Calculations on neutral antisite titanium on the nickel sublattice (site 1 of 4) in Ti<sub>3</sub>MoNi<sub>4</sub>Si<sub>4</sub> (Pm, No. 6) (vs. pure elements, 24 atoms/cell) with OFR2 (remark: doubtful: it includes the strain energy of another functional's geometry) yield an E<sub>form</sub> of 1.44 eV.
With PBEsol, we obtain for Pd<sub>4</sub>Bi<sub>3</sub> (I4/mmm, No. 139) an average DOS within approximately ±0.2 eV of the Fermi level of 0.326 states/eV per atom, a shear modulus (VRH average) of 26.52 GPa, a VRH-averaged elastic modulus E of 74.05 GPa, a second-order elastic constant C<sub>11</sub> of 142.4 GPa, a second-order elastic constant C<sub>12</sub> of 112.6 GPa and a second-order elastic constant C<sub>13</sub> of 99.53 GPa.
With r2SCAN, we obtain for silver replacing gold in Au<sub>2</sub>In<sub>3</sub> (P-3m1, No. 164) (doped with 16.7% silver) an average DOS within approximately ±0.4 eV of the Fermi level of 0.341 states/eV per atom.
Calculations on the neutral hafnium self-interstitial in HfTa<sub>2</sub>Pt<sub>2</sub>S<sub>10</sub> (P-1, No. 2) (vs. pure elements, 30 atoms/cell) with rVV10 yield an E<sub>form</sub> of -2.35 eV.